DFT results

Compound & System & Theory & Remark & Result \\
\hline
Ir(CH2CHCH2)(CO)3/SiH2I2 thermal ALD process for IrSi on Si-terminated IrSi(011) (b < a < c) & doses: 10 Pa for 2 s then 100 Pa for 10 s, with 5 s purges & a mean-field microkinetic model on RPBE//rev-vdW-DF2 (worse than guessing on published processes) & this model missed its lab check; growth from the precursor alone may be false; the model has no sink for the precursor's carbon, so any that stays limits growth; some by-products' volatility is assumed; unlimited, CVD-like growth from an endless supply of gas, off the film's composition, with solid C favoured & net per-cycle Ir growth at 300 °C 11 atoms/nm²; net per-cycle Si growth at 300 °C 0.88 atoms/nm²; net per-cycle Ir growth at 400 °C 350 atoms/nm²; net per-cycle Si growth at 400 °C 3.4 atoms/nm² \\
N2O-based thermal ALD of iridium on Ir(111) from the acetylacetonate precursor Ir(C2H4)2(acac) & doses: 10 Pa for 2 s then 100 Pa for 10 s, with 5 s purges, acac: acetylacetonate & a mean-field microkinetic model on optB88-vdW//rev-vdW-DF2 (worse than guessing on published processes) & this model missed its lab check; depends on steps whose barriers are unknown; the model has no sink for the precursor's carbon, so any that stays limits growth; unlimited, CVD-like growth from an endless supply of gas, with solid C favoured; the outcome rests on a by-product's vapour pressure, which is very unsure & net per-cycle Ir growth at 400 °C 2.7 atoms/nm² \\